DFT results

compound	symmetry	case	theory	remark	result
Y₁₀In₃Te₃	P6̄2m	Te_Y× (next to 3 In, 2 Te and 10 Y), 32-atom cell, from the pure elements	hybrid DFT (HSE06)	doubtful: it includes the strain energy of another functional's geometry	formation enthalpy 1.0 eV
Ga₂Al₂N₃As	P1	Va_Al× (site 2 of 4), 32-atom cell	HISS	-	near-Fermi-level density of states (DOS, window half-width ≈ 0.4 eV) 0.037 states/eV per atom
TiW₄	I4/m	(101)-oriented surface, 8.6 Å film	DFT (PBEsol)	-	work function φ 4.1 eV
NbPt₈	I4/mmm	(001)-oriented surface, 3.9 Å film	hybrid DFT (HSE06)	-	work function φ 5.4 eV
Mg₂RhCoSb₂	Ibam	-	hybrid DFT (HSE06)	-	near-Fermi-level density of states (DOS, window half-width ≈ 0.4 eV) 0.272 states/eV per atom; near-E_F spin polarization -5.47 %; maximum spin magnetic moment on a single atom 1.816 μ_B
Ba₂PI	R3̄m	(112̄0)-oriented surface, 7.0 Å film	HSE12+SOC	-	calculated minimum direct band gap 1.497 eV
Y₂CoNiB₂N₂	P4̄m2	Va_Y×, 32-atom cell	DFT (r2SCAN)	-	near-Fermi-level density of states (DOS, window half-width ≈ 0.4 eV) 0.211 states/eV per atom
ZrS2	R-3m	sheet, 4 layers	HSE06+D3	-	average distance from each atom to its closest neighbor 2.557 Å; thickness between the outermost atoms 21.39 Å; average layer-to-layer distance 6.172 Å
NaAcPb₂S₄	I4/mmm	Cd_Na, 1 in 4	r2SCAN+rVV10	-	calculated max. energy gap near E_F 1.080 eV; calculated gap between the highest occupied and lowest unoccupied levels 0.000 eV
Pd₁₃Ni₂	P1̄	(100)-oriented surface, 9.3 Å film	DFT (r2SCAN)	-	work function φ 4.8 eV
α-TiAu	-	(100)-oriented surface, 5.0 Å film	hybrid DFT (HSE06)	-	work function φ 3.7 eV
tantalum diarsenide	C2/m	Va_As× (8-fold site), 36-atom cell, Ta-rich	DFT (PBEsol)	-	formation enthalpy 2.4 eV
MgLaSi2	I41/amd	(110) surface, 6.0 Å film	hybrid DFT (HSE06)	-	calculated bandgap energy 0.0 eV
TiTaW	P3m1	(11-20) surface, 4.5 Å film	DFT (r2SCAN)	-	near-Fermi-level density of states (DOS, window half-width ≈ 0.2 eV) 1.510 states/eV per atom
YRh₂NiSi₂	Imma	Va_Y×, 36-atom cell, from the pure elements	DFT (PBEsol)	-	formation enthalpy 3.8 eV
La₈As₄PSe₃	R3̄m	Va_As× (site 2 of 2), 32-atom cell	SCAN+rVV10	-	near-Fermi-level density of states (DOS, window half-width ≈ 0.4 eV) 0.416 states/eV per atom